rhombohedral AgCuCl<sub>2</sub> [R-3m], at 12 GPa; GGA-PBEsol; atomic volume: 15.4 Å^3/atom
monoclinic ordered Ga<sub>0.5</sub>Al<sub>0.5</sub>N [Pm]; r²SCAN (remark: doubtful: it includes the strain energy of another functional's geometry); enthalpy of formation: -1.16 eV/atom
trigonal GeSi<sub>5</sub> [P3m1], -1% uniaxial strain along [0001]; GGA-PBE; CBM effective mass: 0.28 mₑ
Mn2SeSO8 [Amm2], magnetic ordering: ferromagnetic; PBE0; maximum spin magnetic moment on a single atom: 4.610 μ_B
Sc<sub>2</sub>Se<sub>2</sub>Te, freestanding sheet, +2.4% biaxial strain in its plane; MACE-MPA-0+D3(BJ) (machine-learned potential); lowest optical-branch frequency at the BZ center (negative for an imaginary mode): 56.65 cm-1
tetragonal BaMnSb<sub>2</sub> [I4/mmm], at 4 GPa; WC; total magnetic moment per atom: 0.00 μB/atom
monoclinic ordered In<sub>0.5</sub>Ga<sub>0.5</sub>P<sub>0.5</sub>As<sub>0.5</sub> [Cm], +1.5% uniaxial strain along [010]; GGA-PBEsol; first-shell P bond distance (max.): 2.556 Å; average strain perpendicular to the loading direction: -0.382 %
hexagonal SiC (carborundum) [P-6m2]; PET-OMat-S (machine-learned potential); energy relative to the P3m1 phase: 1316 meV per atom
rhombohedral InGaO<sub>3</sub> [R3c], +4.5% uniaxial strain along [0001], other dimensions held; GGA-PBEsol (remark: without LO-TO splitting); top zone-centre optical mode: 594 cm-1
rhombohedral ordered Sc<sub>0.5</sub>Al<sub>0.5</sub>N [R-3m]; GGA-PBEsol; enthalpy of formation: -1.66 eV/atom
InSb [Pmmn]; LDA; electronic density of states near the Fermi level (within about 0.4 eV): 0.451 states/eV per atom
rhombohedral ordered Hf<sub>0.2</sub>Zr<sub>0.8</sub>O<sub>2</sub> [R-3m]; r²SCAN; lattice constant a: 3.594 Å; cell parameter along the c axis: 44.02 Å; crystallographic density D<sub>x</sub>: 7.114 g/cm3; avg. NN distance r<sub>NN</sub>: 2.197 Å